Co3Ni2Si10 [I4/mmm], -1.6% biaxial strain in the (110) plane by DFT (PBE) => cell length a 3.808 angstrom, cell parameter along the c axis 26.48 angstrom, volumetric mass density 4.978 g cm⁻³, average nearest-neighbor distance ⟨d_NN⟩ 2.307 angstrom, minimum distance from Co to its nearest neighbors 2.293 angstrom, longest Co–X distance (X = first-shell neighbor) 2.327 angstrom
Mn3ZnF8 [P-42m], +2.4% uniaxial strain along [001] by DFT (PBEsol) => cell length a 5.129 angstrom, cell parameter along the c axis 5.295 angstrom, volumetric mass density 4.556 g cm⁻³, average nearest-neighbor distance ⟨d_NN⟩ 2.056 angstrom, minimum distance from Mn to its nearest neighbors 2.124 angstrom, longest Mn–X distance (X = first-shell neighbor) 2.402 angstrom
Sr3Nb2S7 [C2/m], at 1.5 GPa by DFT (PBEsol) => cell length a 6.701 angstrom, b-axis length 6.698 angstrom, cell parameter along the c axis 12.51 angstrom, volumetric mass density 4.133 g cm⁻³, average nearest-neighbor distance ⟨d_NN⟩ 2.545 angstrom, minimum distance from S to its nearest neighbors 2.368 angstrom
Cd2ZnTe3 [I-4m2] by DFT (PBE) => cell length a 4.565 angstrom, cell parameter along the c axis 19.52 angstrom, volumetric mass density 5.493 g cm⁻³, average nearest-neighbor distance ⟨d_NN⟩ 2.780 angstrom
Ba2ZrTiO6 [Fm-3m], at 5 GPa by DFT (PBE) => cell length a 8.155 angstrom, volumetric mass density 6.242 g cm⁻³, average nearest-neighbor distance ⟨d_NN⟩ 2.172 angstrom
Sr2BiNbO6 [P4/mmm] by DFT (PBE) => cell length a 4.274 angstrom, cell parameter along the c axis 8.501 angstrom, volumetric mass density 6.128 g cm⁻³, average nearest-neighbor distance ⟨d_NN⟩ 2.242 angstrom
TaVO5 [Pmn2_1], -0.8% biaxial strain in the (010) plane by DFT (PBE) => cell length a 3.726 angstrom, b-axis length 4.015 angstrom, cell parameter along the c axis 12.38 angstrom, volumetric mass density 5.593 g cm⁻³, average nearest-neighbor distance ⟨d_NN⟩ 1.780 angstrom, minimum distance from O to its nearest neighbors 1.595 angstrom
h-boron nitride [P6_3/mmc] by rev-vdW-DF2 => cell length a 2.513 angstrom, cell parameter along the c axis 6.568 angstrom, volumetric mass density 2.295 g cm⁻³, average nearest-neighbor distance ⟨d_NN⟩ 1.451 angstrom, minimum distance from B to its nearest neighbors 1.451 angstrom, longest B–X distance (X = first-shell neighbor) 1.451 angstrom; vs experiment: a = 2.504, c = 6.661 Å (hexagonal (h-BN)), density 2.255 g/cm³ (hexagonal, 293 K)
Ca2SnPBr3 [P4/mmm] by DFT (r2SCAN) => cell length a 5.941 angstrom, cell parameter along the c axis 5.868 angstrom, volumetric mass density 3.765 g cm⁻³, average nearest-neighbor distance ⟨d_NN⟩ 2.939 angstrom
AuAlTe2 [P3m1], -2.4% biaxial strain in the (0001) plane by DFT (PBEsol) => cell length a 4.321 angstrom, cell parameter along the c axis 7.266 angstrom, volumetric mass density 6.771 g cm⁻³, average nearest-neighbor distance ⟨d_NN⟩ 2.624 angstrom, minimum distance from Al to its nearest neighbors 2.563 angstrom, longest Al–X distance (X = first-shell neighbor) 2.732 angstrom
TiBiSc2O6 [R32], at 6 GPa by DFT (PBE) => cell length a 5.563 angstrom, cell parameter along the c axis 13.72 angstrom, volumetric mass density 5.997 g cm⁻³, average nearest-neighbor distance ⟨d_NN⟩ 1.997 angstrom, minimum distance from Ti to its nearest neighbors 1.862 angstrom, longest Ti–X distance (X = first-shell neighbor) 1.862 angstrom
2H-tungsten telluride, +1.6% biaxial strain in the (0001) plane by rev-vdW-DF2 => cell length a 3.592 angstrom, cell parameter along the c axis 14.00 angstrom, volumetric mass density 9.317 g cm⁻³, average nearest-neighbor distance ⟨d_NN⟩ 2.747 angstrom, minimum distance from Te to its nearest neighbors 2.747 angstrom, longest Te–X distance (X = first-shell neighbor) 2.747 angstrom; vs experiment: unstrained WTe2 (orthorhombic, Pmn21): density 9.43 g/cm³ (298 K)